DFT results

r2SCAN+SOC gives ordered Cs0.5Rb0.5CaSb (P4mm, tetragonal) a computed band-gap energy of 1.95 eV.
Hartree-Fock gives NaN3 (C2/m) a computed band-gap energy of 12.53 eV.